α-cristobalite SiO2(101) slab bearing 4.9 single silanols (≡Si-OH) per square nanometer of surface, band of the Si-O stretch of OH bonded to Si (mixed with the bend of OH bonded to Si; motion of the slab's own bonds; 5 modes per cell) at the reacting site before the step O-SiMe3* + HfCl4 → O-HfCl3* + SiMe3Cl (earlier: SiMe3(NMe2) binds at O-H and loses NMe2 as HNMe2), 1.6 nm² cell / r2SCAN+rVV10 (remark: such values missed their lab check in r2SCAN+rVV10) / intensity-weighted band center in the harmonic approximation: 920 cm^-1 / harmonic band position after H → D exchange: 902 cm^-1